{"compound": "diffusion of the Al vacancy along the coincidence interface of RuAl(110) with N-terminated TiN(111)", "system": "matched at 13:21 surface cells, rotated by 11.3°, TiN strained by 1.7% and -1.2%", "method": "RPBE", "remark": "the same calculation in r2SCAN missed its lab check; an idealized interface; not relaxed in its magnetic state", "segregation energy from the same defect in bulk RuAl (negative if bound) [eV]": -1.79}